Simulation summary

1. RuNiPtAl3 in C2/m, #12: SCAN (remark: doubtful: it includes the strain energy of another functional's geometry) energy of mixing ΔE_mix (reference states: RuNi2Al3 and RuPt2Al3, both in space group Cmmm) -5.574 meV/atom